Relaxed structures from a DFT study of these cases:
- W on Zn's site with added H near the interface of amorphous Al2O3 on amorphous InGaZn4O7
- W on Zn's site near the interface of amorphous Al2O3 on amorphous InGaZn4O7

They can include metastable forms and reference structures, such as a clean host or a free molecule. Learned potentials proposed many of the starting structures, and made any amorphous part.

A periodic cell (Al52Ga11In11O155WZn43, charge +3, net moment 1 μB), relaxed in HSE06:
273
Lattice="11 0 0 0 11 0 0 0 25.5228" pbc="T T T"
Al 3.6 1.369 0.023
Zn 3.574 4.379 0.049
Zn 0.527 1.339 0.154
O 5.512 3.887 0.168
O 8.553 7.776 0.202
Al 10.68 4.597 0.349
Zn 2.249 6.942 0.317
Zn 10.507 7.896 0.432
Zn 5.076 8.639 0.417
Ga 6.627 0.502 0.512
O 6.999 9.739 0.62
In 7.568 5.84 0.666
O 3.179 8.83 0.76
Zn 8.595 2.312 1.387
O 2.994 5.604 1.418
O 6.011 7.208 1.447
O 3.892 1.912 1.681
O 10.397 1.545 1.793
O 7.736 3.983 2.025
O 6.843 1.376 2.107
O 10.847 4.466 2.136
O 0.84 7.577 2.07
In 7.71 8.441 2.164
In 5.693 3.205 2.266
Zn 4.461 6.497 2.373
Zn 1.368 5.684 2.555
O 8.668 6.57 2.565
Zn 2.328 8.854 2.577
Zn 10.591 10.869 2.719
O 1.627 10.674 2.93
Ga 3.014 0.949 2.987
Zn 0.308 2.76 3.141
O 9.484 9.3 3.053
O 4.865 4.871 3.334
Zn 10.446 7.613 3.456
In 8.924 4.766 3.585
O 3.777 7.896 3.591
O 6.947 9.55 3.739
Zn 6.306 0.636 3.829
O 4.376 10.984 3.759
O 2.121 2.352 3.897
O 5.463 2.501 4.372
O 1.934 5.439 4.43
Zn 5.162 9.04 4.362
In 3.43 3.837 4.649
O 10.251 0.145 4.726
O 10.184 3.366 4.704
Ga 8.631 9.982 4.707
Zn 5.761 5.725 4.849
O 0.989 8.383 4.776
Zn 1.07 10.337 4.892
O 9.902 6.383 5.045
Zn 2.657 7.238 5.062
O 7.571 4.887 5.246
O 7.638 0.454 5.37
Zn 4.174 0.548 5.619
O 6.469 7.32 5.628
In 0.359 4.838 5.73
Zn 9.34 1.577 5.834
Ga 8.179 6.649 5.92
O 2.336 0.143 6.114
O 4.647 4.641 6.1
In 6.395 3.201 6.193
O 8.959 8.777 6.174
O 4.896 9.723 6.169
Zn 1.353 1.722 6.403
In 10.916 8 6.497
O 1.85 3.558 6.577
O 3.301 7.583 6.845
Zn 6.441 10.877 6.828
O 5.226 1.487 6.987
O 8.155 2.433 7.239
Zn 5.351 8.059 7.155
Zn 2.926 9.538 7.303
O 10.745 1.305 7.354
O 0.538 6.192 7.384
O 8.634 6.644 7.742
O 0.967 9.159 7.81
Zn 4.553 5.05 7.988
O 6.219 4.043 8.221
Zn 2.226 6.824 8.242
O 6.656 9.652 8.285
Zn 9.749 2.593 8.426
In 8.461 8.771 8.356
Zn 4.094 1.173 8.549
Ga 1.777 3.72 8.451
Zn 0.28 10.824 8.459
O 5.505 6.724 8.607
Zn 10.167 5.645 8.842
Zn 7.165 5.656 8.767
Zn 6.938 2.386 8.873
O 3.83 10.258 8.91
O 0.032 3.901 8.961
O 2.545 2.193 9.09
O 2.923 5.021 9.114
O 9.546 10.228 9.474
O 5.629 1.307 9.851
O 2.584 7.568 10
Zn 5.725 10.135 9.971
O 8.659 2.149 10.108
O 8.502 5.155 10.088
O 1.192 0.002 10.218
Zn 4.701 7.239 10.227
O 8.055 7.807 10.186
O 10.595 6.705 10.493
Ga 8.61 0.359 10.674
In 2.837 9.65 10.658
In 2.084 1.724 11.063
Zn 3.272 4.869 11.141
Zn 10.825 9.883 11.065
Ga 1.246 7.099 11.167
Ga 8.381 3.658 11.293
O 4.766 8.878 11.254
O 7.151 10.535 11.304
Ga 5.351 2.18 11.41
O 6.541 3.584 11.369
W 8.81 6.817 11.443
O 3.738 3.071 11.749
O 4.61 6.075 11.832
O 3.395 0.299 11.883
O 1.132 8.769 11.921
O 9.761 0.115 12.124
O 0.613 2.649 12.228
O 9.384 5.016 12.35
O 1.737 5.695 12.275
O 7.323 6.439 12.326
Zn 6.031 5.041 12.544
O 9.47 8.057 12.596
Zn 0.235 4.535 12.675
O 8.532 2.489 12.947
Zn 4.813 7.783 12.926
Ga 10.194 1.653 12.991
Zn 7.274 9.749 12.964
O 5.641 1.372 13.145
Al 4.057 0.479 13.472
Zn 0.152 8.528 13.636
Zn 4.244 3.205 13.917
O 3.136 7.615 13.916
O 6.359 8.398 14.018
Ga 7.088 2.207 14.084
Al 2.2 6.141 14.147
O 6.17 3.864 14.169
Zn 1.56 2.619 14.337
O 2.83 4.469 14.346
Zn 8.926 5.123 14.304
O 3.169 1.63 14.355
O 0.508 6.817 14.426
O 0.061 1.361 14.52
O 10.56 4.124 14.527
O 4.246 10.036 14.467
O 1.279 9.737 14.741
O 7.167 10.616 14.775
Al 2.873 8.983 14.984
O 7.387 5.909 15.106
Al 7.391 7.636 15.278
Al 5.712 9.791 15.463
Al 0.394 0.035 15.566
O 7.791 1.897 15.814
Al 6.096 4.715 15.836
O 8.968 7.972 15.913
O 9.763 10.485 16.016
Al 8.172 0.198 16.067
O 4.683 3.217 16.108
O 4.665 5.733 16.107
O 2.129 6.074 16.131
Al 10.903 3.969 16.213
Al 3.201 4.425 16.201
Al 0.491 6.781 16.194
O 1.583 3.322 16.291
O 6.338 8.445 16.521
O 3.233 8.526 16.629
O 5.347 0.082 16.78
O 10.33 5.6 16.799
O 1.006 0.584 17.029
O 7.469 4.278 16.977
Al 9.797 9.011 17.01
Al 4.872 1.819 17.137
O 0.434 8.32 17.078
O 9.859 3.098 17.25
Al 3.579 6.524 17.431
Al 1.68 2.038 17.546
Al 8.015 2.642 17.515
Al 8.735 5.368 17.629
O 7.765 10.951 17.779
Al 2.01 8.746 17.902
O 3.336 1.583 17.976
O 3.243 4.727 17.982
Al 6.394 7.663 18.104
O 6.228 2.351 18.224
Al 6.126 10.619 18.339
O 7.764 6.633 18.372
O 5.004 6.735 18.574
O 2.426 7.222 18.626
O 9.527 9.466 18.7
O 1.123 2.979 18.914
O 2.271 10.112 18.932
O 8.871 1.903 18.998
Al 10.245 3.108 19.131
O 5.972 9.041 19.12
O 9.166 4.601 19.197
Al 9.002 0.162 19.303
Al 3.311 0.48 19.377
Al 2.563 4.221 19.517
O 5.069 0.344 19.571
Al 5.749 3.112 19.758
O 6.445 4.744 20.043
O 3.955 3.099 20.135
O 1.144 5.302 20.061
Al 5.164 5.958 20.145
Al 9.998 8.522 20.089
Al 8.132 5.613 20.223
O 0.724 8.426 20.165
O 10.663 0.273 20.295
Al 2.015 6.978 20.338
O 9.154 7.083 20.43
Al 1.175 10.169 20.482
Al 5.009 8.693 20.628
O 7.729 10.887 20.567
O 3.555 5.58 20.66
O 2.365 0.514 20.859
O 10.566 3.033 20.944
O 3.292 8.363 20.986
Al 6.123 0.456 21.14
O 5.958 2.207 21.249
O 5.866 7.211 21.186
Al 0.596 4.372 21.432
Al 10.762 1.446 21.706
O 9.508 9.215 21.654
O 5.304 9.985 21.735
Al 4.251 2.687 21.901
O 8.384 5.573 22.048
O 2.205 3.772 22.056
O 1.82 6.648 22.135
Al 8.982 7.336 22.198
Al 8.421 10.517 22.241
O 0.928 10.102 22.393
O 9.234 1.159 22.535
Al 3.273 5.363 22.542
Al 2.332 0.362 22.645
O 3.983 1.154 22.762
O 4.711 4.143 22.842
Al 2.946 8.09 22.755
O 6.825 0.378 22.963
O 1.048 1.65 22.987
O 10.794 4.817 22.96
O 7.609 7.969 23.036
Al 5.96 7.257 23.124
O 4.201 6.869 23.152
O 10.411 7.505 23.253
O 7.565 3.421 23.418
Al 8.97 4.607 23.364
Al 10.601 9.319 23.4
Al 5.018 10.534 23.449
O 3.235 9.857 23.496
Al 7.899 1.705 23.553
Al 0.793 6.37 23.647
Al 1.632 3.303 23.79
O 8.944 9.971 23.905
Al 6.045 4.247 24.021
O 2.27 5.122 24.098
O 5.743 8.889 24.138
O 6.521 5.912 24.234
O 1.898 7.887 24.206
Al 7.697 8.906 24.594
O 3.029 2.752 24.719
Al 2.093 9.575 25.014
O 5.028 0.414 25.1
O 0.401 3.188 25.12
O 9.075 4.761 25.135
O 0.273 9.547 25.105
O 7.985 1.47 25.263
O 0.332 6.157 25.412
O 2.162 0.338 25.452

A periodic cell (Al52Ga11HIn11O155WZn43, charge +3), relaxed in r2SCAN:
274
Lattice="11 0 0 0 11 0 0 0 25.5228" pbc="T T T"
O 2.195 0.307 0.041
Al 3.629 1.347 0.027
Zn 3.579 4.352 0.048
Zn 0.555 1.305 0.19
O 5.524 3.878 0.16
Zn 2.363 6.875 0.237
O 8.574 7.76 0.215
Al 10.687 4.577 0.338
Zn 10.546 7.895 0.403
Zn 5.101 8.655 0.394
Ga 6.657 0.502 0.508
In 7.561 5.836 0.632
O 7.015 9.733 0.619
O 3.211 8.799 0.779
Zn 8.627 2.327 1.377
O 3.004 5.582 1.443
O 6.036 7.209 1.452
O 3.96 1.905 1.682
O 10.418 1.565 1.843
O 7.761 4.006 2.028
O 6.889 1.376 2.118
O 10.841 4.483 2.14
O 0.833 7.621 2.093
In 5.715 3.202 2.243
In 7.74 8.465 2.168
Zn 4.468 6.526 2.354
Zn 1.347 5.737 2.528
O 8.73 6.637 2.646
Zn 2.325 8.882 2.574
Zn 10.627 10.917 2.81
Ga 3.04 0.972 2.985
O 1.645 10.702 3.005
O 9.504 9.366 3.112
Zn 0.347 2.797 3.153
O 4.909 4.894 3.31
Zn 10.458 7.655 3.47
In 8.96 4.796 3.586
O 3.787 7.912 3.594
Zn 6.337 0.619 3.825
O 2.167 2.43 3.816
O 6.949 9.565 3.753
O 4.389 10.996 3.783
O 5.461 2.5 4.376
O 1.932 5.486 4.428
Zn 5.167 9.052 4.371
In 3.444 3.884 4.597
O 10.218 3.416 4.711
Zn 5.782 5.786 4.8
O 1.013 8.457 4.809
Ga 8.646 10.005 4.75
O 10.287 0.179 4.857
Zn 1.126 10.429 4.998
O 9.961 6.434 5.111
Zn 2.655 7.286 5.059
O 7.596 4.979 5.239
O 7.647 0.464 5.394
Zn 4.25 0.623 5.626
O 6.449 7.371 5.62
In 0.377 4.872 5.749
Zn 9.429 1.607 5.932
Ga 8.194 6.772 5.913
In 6.441 3.252 6.134
O 4.65 4.702 6.054
O 2.41 0.268 6.184
O 8.921 8.76 6.189
O 4.911 9.754 6.187
In 10.909 8.036 6.516
O 1.788 3.625 6.689
O 3.302 7.644 6.846
Zn 6.503 10.823 6.839
O 5.346 1.488 7.022
Zn 1.492 1.702 6.979
O 8.206 2.532 7.149
Zn 5.353 8.089 7.161
Zn 2.938 9.606 7.307
O 0.544 6.216 7.471
O 10.7 1.487 7.62
O 0.942 9.308 7.74
O 8.652 6.687 7.76
Zn 4.626 5.119 7.933
O 6.191 4.014 8.183
Zn 2.288 6.857 8.254
O 6.658 9.618 8.34
Zn 4.173 1.238 8.55
Ga 1.926 3.876 8.536
Zn 9.682 2.871 8.57
O 5.615 6.747 8.587
In 8.39 8.622 8.597
Zn 0.108 10.827 8.556
Zn 6.949 2.307 8.726
Zn 7.261 5.539 8.746
O 2.519 2.164 8.906
Zn 10.196 5.751 8.924
O 3.871 10.322 8.91
O 3.098 5.142 9.136
O 0.341 4.083 9.439
O 8.752 4.473 9.469
O 9.517 10.077 9.605
O 5.641 1.414 9.898
O 8.519 1.999 10.046
O 2.562 7.654 9.973
Zn 5.663 10.247 9.981
O 1.183 0.031 10.212
Zn 4.973 7.319 10.242
O 7.903 7.169 10.266
O 10.464 7.038 10.474
Ga 8.564 0.306 10.738
In 2.853 9.694 10.652
In 2.111 1.763 10.986
Ga 8.317 3.607 11.109
Ga 1.196 7.256 11.12
Zn 3.411 5.061 11.218
O 4.76 8.894 11.292
Zn 10.879 10.085 11.315
O 7.105 10.423 11.269
Ga 5.349 2.434 11.381
O 6.522 3.897 11.373
Zn 0.291 4.464 11.393
O 3.667 3.183 11.537
O 3.46 0.367 11.814
W 8.848 7.041 11.8
O 9.418 5.148 11.935
O 4.867 6.179 11.89
O 1.223 8.876 11.986
O 0.596 2.701 12.087
O 1.667 5.732 12.09
O 9.723 0.33 12.159
H 7.419 7.928 12.195
O 9.623 8.472 12.543
O 8.463 2.668 12.829
Zn 6.282 5.271 12.785
Zn 7.172 9.596 12.922
Zn 4.633 7.832 12.99
O 5.61 1.634 13.137
Ga 10.156 1.914 13.074
Al 4.068 0.541 13.432
O 8.027 6.373 13.566
Zn 0.259 8.579 13.698
O 2.915 7.548 13.879
Zn 9.628 5.286 14.003
Ga 7.103 2.442 14.087
Zn 4.294 3.232 14.099
Al 1.978 6.037 14.068
Zn 1.528 2.706 14.163
O 2.724 4.412 14.224
O 0.181 6.686 14.218
O 6.185 8.296 14.175
O 0.204 1.218 14.344
O 3.139 1.665 14.3
O 6.21 4.11 14.327
O 10.517 3.713 14.394
O 4.199 10.002 14.351
O 7.142 10.585 14.594
O 1.284 9.678 14.857
Al 2.872 8.925 14.989
Al 7.491 7.43 15.085
Al 5.712 9.78 15.352
Al 0.353 0.027 15.556
O 7.801 1.874 15.694
O 9.056 7.838 15.81
Al 8.12 0.164 15.926
O 9.706 10.41 15.901
O 4.329 5.682 16.008
O 1.764 5.966 15.96
O 4.609 3.225 16.137
Al 10.747 3.743 16.13
Al 5.885 4.755 16.086
Al 0.155 6.713 16.07
Al 2.938 4.43 16.159
O 6.822 6.337 16.235
O 1.482 3.236 16.258
O 10.048 5.402 16.523
O 5.305 0.12 16.599
O 3.214 8.397 16.61
O 6.477 8.878 16.697
O 7.387 4.111 16.975
Al 9.736 8.98 16.963
O 0.859 0.55 17.069
Al 4.827 1.772 17.126
O 0.339 8.197 17.052
O 9.827 2.833 17.244
Al 7.95 2.473 17.532
Al 8.523 5.332 17.549
Al 3.549 6.468 17.452
Al 1.609 1.987 17.555
O 7.753 0.079 17.689
Al 6.436 7.458 17.847
O 3.278 1.525 17.942
O 3.066 4.711 17.932
Al 1.929 8.64 17.859
Al 6.125 10.27 18.032
O 6.156 2.316 18.203
O 5.052 6.523 18.452
O 7.801 6.593 18.566
O 2.428 7.173 18.627
O 9.462 9.437 18.655
O 2.232 10.044 18.828
O 1.082 2.942 18.93
O 8.769 1.913 19.129
Al 10.19 3.066 19.123
O 9.19 4.579 19.086
O 5.969 8.814 19.07
Al 8.965 0.155 19.263
Al 3.347 0.341 19.268
O 5.109 0.139 19.353
Al 2.513 4.177 19.503
Al 5.755 3.084 19.73
O 3.949 3.096 20.105
O 6.474 4.679 20.057
O 1.134 5.29 20.07
Al 5.205 5.909 20.112
O 0.728 8.413 20.102
Al 9.997 8.504 20.056
Al 8.203 5.613 20.164
O 10.676 0.255 20.256
Al 2.017 6.951 20.338
Al 1.187 10.143 20.418
O 9.343 6.991 20.471
O 7.753 10.785 20.547
O 3.571 5.572 20.642
Al 5.031 8.637 20.579
O 2.447 0.424 20.792
Al 6.117 0.345 20.917
O 10.527 3.032 20.958
O 3.297 8.336 20.969
O 5.918 2.075 21.165
O 5.857 7.157 21.197
Al 0.568 4.365 21.43
O 9.529 9.183 21.646
Al 10.745 1.427 21.676
O 5.293 9.966 21.677
Al 4.264 2.629 21.855
O 8.377 5.545 22.031
O 2.183 3.765 22.057
O 1.823 6.638 22.143
Al 9.026 7.297 22.197
Al 8.407 10.471 22.228
O 0.961 10.052 22.349
O 9.232 1.116 22.516
Al 3.286 5.339 22.518
Al 2.355 0.313 22.581
Al 2.958 8.083 22.743
O 3.969 1.14 22.777
O 4.715 4.09 22.813
O 1.066 1.601 22.948
O 6.832 0.322 22.974
O 10.795 4.809 22.98
O 7.635 7.933 23.026
Al 5.97 7.23 23.095
O 4.201 6.848 23.169
Al 8.962 4.572 23.34
O 10.424 7.495 23.299
O 7.557 3.379 23.398
Al 10.619 9.316 23.375
Al 5.067 10.555 23.399
Al 7.898 1.659 23.536
O 3.256 9.849 23.504
Al 0.801 6.355 23.653
Al 1.636 3.255 23.774
O 8.963 9.947 23.902
Al 6.044 4.216 23.991
O 2.294 5.103 24.109
O 5.769 8.876 24.119
O 6.521 5.884 24.218
O 1.916 7.878 24.217
Al 7.712 8.886 24.576
O 3.02 2.725 24.74
Al 2.123 9.565 25.026
O 5.059 0.405 25.095
O 0.398 3.146 25.122
O 9.078 4.74 25.125
O 0.298 9.564 25.092
O 8.023 1.47 25.265
O 0.367 6.138 25.438

A periodic cell (Al52Ga11HIn11O155WZn43, charge +3), relaxed in r2SCAN:
274
Lattice="11 0 0 0 11 0 0 0 25.5228" pbc="T T T"
Al 3.625 1.363 0.013
Zn 3.557 4.37 0.034
Zn 0.546 1.312 0.13
O 5.499 3.867 0.166
O 8.567 7.767 0.204
Al 10.676 4.574 0.347
Zn 2.304 6.927 0.316
Zn 10.528 7.897 0.406
Zn 5.095 8.653 0.414
Ga 6.645 0.505 0.513
O 7.009 9.739 0.616
In 7.563 5.841 0.66
O 3.211 8.822 0.79
Zn 8.63 2.317 1.371
O 3.012 5.587 1.433
O 6.027 7.215 1.463
O 3.958 1.899 1.677
O 10.428 1.552 1.797
O 7.756 3.982 2.029
O 6.888 1.374 2.122
O 10.848 4.46 2.149
O 0.882 7.596 2.085
In 7.747 8.465 2.148
In 5.711 3.189 2.24
Zn 4.478 6.5 2.365
Zn 1.365 5.699 2.533
O 8.691 6.608 2.6
Zn 2.373 8.858 2.605
Zn 10.686 10.875 2.702
Ga 3.076 0.951 2.993
O 9.55 9.343 2.996
O 1.685 10.681 2.969
Zn 0.354 2.742 3.129
O 4.9 4.859 3.316
Zn 10.484 7.64 3.446
In 8.961 4.779 3.573
O 3.829 7.895 3.614
O 6.994 9.597 3.728
Zn 6.359 0.604 3.825
O 2.172 2.392 3.826
O 4.42 10.972 3.788
O 5.461 2.473 4.407
O 1.984 5.464 4.405
Zn 5.248 8.992 4.402
In 3.457 3.842 4.621
Ga 8.713 10.023 4.65
O 10.207 3.344 4.688
O 10.336 0.166 4.752
Zn 5.764 5.758 4.808
O 1.045 8.431 4.803
Zn 1.157 10.405 4.945
O 9.989 6.349 4.99
Zn 2.686 7.264 5.075
O 7.584 4.964 5.214
O 7.732 0.486 5.382
Zn 4.341 0.592 5.642
O 6.423 7.368 5.571
In 0.399 4.83 5.654
Zn 9.471 1.623 5.846
Ga 8.207 6.826 5.815
O 8.967 8.678 5.934
In 6.476 3.25 6.134
O 4.654 4.679 6.085
O 2.476 0.182 6.152
O 5.016 9.753 6.198
In 10.884 8.014 6.484
O 1.81 3.581 6.608
O 3.381 7.623 6.847
Zn 6.639 10.773 6.839
Zn 1.584 1.661 6.886
O 5.461 1.458 7.053
O 8.311 2.581 7.213
Zn 5.432 8.089 7.199
O 0.62 6.176 7.339
Zn 3.016 9.57 7.284
O 10.785 1.349 7.464
O 8.689 6.647 7.625
O 1.011 9.148 7.776
Zn 4.598 5.127 7.966
O 6.209 4.016 8.173
Zn 2.277 6.923 8.247
O 6.76 9.546 8.331
Zn 9.833 2.652 8.526
Ga 1.886 3.851 8.453
Zn 0.194 10.737 8.451
Zn 4.23 1.244 8.551
Zn 7.242 5.582 8.562
Zn 10.195 5.656 8.629
O 5.629 6.746 8.639
Zn 6.979 2.316 8.713
O 2.546 2.163 8.841
O 3.938 10.323 8.889
In 8.377 8.515 9.017
O 3.006 5.126 9.116
O 0.196 3.96 9.264
O 9.552 10.277 9.537
O 8.606 5.075 9.828
O 5.72 1.41 9.912
Zn 5.709 10.219 9.936
O 2.684 7.644 9.988
O 1.26 0.014 10.124
O 8.608 2.174 10.072
O 10.745 6.725 10.257
Zn 5.142 7.249 10.394
In 2.915 9.677 10.629
Ga 8.588 0.406 10.72
In 2.121 1.751 10.933
Ga 1.315 7.213 11.105
Zn 10.882 10.114 11.148
Ga 8.291 3.705 11.184
Zn 3.36 5.027 11.22
W 8.97 6.799 11.188
O 7.204 10.354 11.206
Zn 0.29 4.46 11.307
O 7.203 6.883 11.346
O 4.829 8.916 11.329
Ga 5.353 2.442 11.383
O 6.493 3.904 11.439
O 3.656 3.158 11.457
O 3.481 0.376 11.758
O 1.121 8.853 11.88
O 0.565 2.686 11.993
O 9.498 5.105 12.029
O 4.698 6.149 12.001
O 9.744 0.292 12.149
O 1.639 5.704 12.129
O 9.454 8.13 12.289
Zn 6.253 5.356 12.796
O 8.457 2.666 12.866
Zn 6.968 9.73 12.92
Ga 10.147 1.896 12.999
Zn 4.564 7.838 13.031
O 5.61 1.641 13.136
H 7.996 7.063 13.336
Al 4.036 0.622 13.384
Zn 0.08 8.606 13.548
O 2.828 7.621 13.875
Zn 9.629 5.478 14.04
O 7.858 6.368 13.994
Ga 7.083 2.483 14.122
Zn 4.279 3.287 14.126
Al 1.931 6.085 14.105
O 6.157 8.35 14.126
O 3.067 1.762 14.18
Zn 1.463 2.84 14.152
O 2.739 4.483 14.263
O 0.152 6.822 14.289
O 4.136 10.092 14.283
O 0.093 1.401 14.412
O 10.634 3.95 14.41
O 6.167 4.137 14.353
O 1.128 9.786 14.643
O 7.034 10.618 14.644
Al 2.728 9.081 14.881
Al 7.308 7.615 15.373
Al 5.562 9.835 15.384
Al 0.292 0.101 15.499
O 7.755 1.889 15.742
O 9.667 10.497 15.918
Al 8.048 0.171 15.959
O 1.722 5.965 15.993
O 8.934 7.955 15.969
Al 10.768 3.865 16.148
Al 5.864 4.772 16.128
O 4.291 5.699 16.129
Al 0.167 6.789 16.129
O 4.585 3.239 16.166
Al 2.898 4.447 16.188
O 1.478 3.258 16.291
O 6.729 6.367 16.413
O 3.17 8.763 16.503
O 5.255 0.143 16.646
O 10.036 5.509 16.607
O 6.361 8.825 16.659
O 0.925 0.523 17
O 7.396 4.158 16.974
O 0.361 8.307 17.035
Al 9.75 9.082 17.004
Al 4.815 1.805 17.175
O 9.844 2.91 17.23
Al 7.977 2.549 17.518
Al 1.592 1.982 17.557
Al 8.497 5.402 17.593
Al 3.572 6.311 17.653
O 7.711 10.978 17.713
Al 1.985 8.761 17.787
Al 6.385 7.444 17.946
O 3.266 1.557 17.985
O 3.025 4.646 18.009
Al 6.069 10.287 18.064
O 6.174 2.346 18.219
O 5.045 6.488 18.597
O 2.447 7.266 18.582
O 7.775 6.621 18.676
O 9.498 9.459 18.71
O 2.214 10.086 18.887
O 1.063 2.903 18.966
O 8.786 1.892 19.069
Al 10.185 3.079 19.122
O 9.15 4.573 19.107
O 5.914 8.825 19.078
Al 8.954 0.145 19.284
Al 3.331 0.383 19.319
O 5.099 0.171 19.39
Al 2.49 4.124 19.604
Al 5.775 3.068 19.766
O 1.119 5.321 20.048
O 6.484 4.653 20.133
Al 10.01 8.487 20.089
O 3.965 3.064 20.157
Al 8.206 5.612 20.216
Al 5.216 5.869 20.239
O 0.734 8.424 20.157
O 10.669 0.281 20.292
Al 1.99 6.994 20.324
O 9.407 6.954 20.521
Al 1.174 10.164 20.453
Al 5.009 8.623 20.606
O 7.749 10.788 20.567
O 3.555 5.55 20.668
O 2.437 0.447 20.843
Al 6.117 0.332 20.955
O 10.486 3.073 20.966
O 3.288 8.32 20.982
O 5.951 2.066 21.206
O 5.86 7.167 21.244
Al 0.508 4.434 21.425
Al 10.73 1.468 21.686
O 9.517 9.179 21.662
O 5.279 9.957 21.692
Al 4.313 2.604 21.895
O 2.119 3.799 22.021
O 8.337 5.57 22.071
O 1.799 6.648 22.144
Al 9.026 7.31 22.23
Al 8.414 10.479 22.244
O 0.951 10.063 22.389
O 9.217 1.137 22.524
Al 3.248 5.34 22.525
Al 2.341 0.322 22.623
O 3.973 1.133 22.812
O 4.697 4.091 22.829
Al 2.944 8.073 22.759
O 6.825 0.31 22.985
O 1.049 1.621 22.961
O 10.753 4.848 22.986
O 7.627 7.951 23.044
Al 5.96 7.239 23.133
O 4.187 6.837 23.179
O 10.416 7.514 23.339
O 7.534 3.389 23.411
Al 8.936 4.586 23.365
Al 10.618 9.327 23.409
Al 5.055 10.537 23.419
Al 7.876 1.668 23.538
O 3.252 9.835 23.51
Al 0.793 6.364 23.674
Al 1.616 3.274 23.759
O 8.967 9.965 23.919
Al 6.028 4.227 24.013
O 2.259 5.095 24.098
O 5.752 8.872 24.135
O 6.509 5.892 24.248
O 1.909 7.873 24.239
Al 7.709 8.902 24.584
O 3.003 2.74 24.73
Al 2.123 9.569 25.033
O 5.05 0.403 25.104
O 0.377 3.16 25.103
O 9.062 4.737 25.147
O 0.297 9.569 25.127
O 8.005 1.473 25.264
O 2.191 0.323 25.508
O 0.35 6.138 25.455
